Calculated properties

We ran PBEsol with a finer k-mesh on r2SCAN+rVV10 geometries on a short-circuited metal-ferroelectric-metal capacitor of P4mm BaTiO3(001) with RuO2-terminated SrRuO3(001) as the metal (17 cation planes thick, ending in BaO, cubic perovskite SrRuO3 strained to fit the film, abrupt single-domain model, with Sr in place of all the outermost cations at its top interface, at the top electrode) (remark: the same calculation in r2SCAN+rVV10 missed its lab check; sensitive to spin; a band edge may be pinned at the Fermi level; includes any change in the interface's bonding) and found that its ΔΦ_B for electrons (P away from electrode − P toward electrode) is 0.72 eV.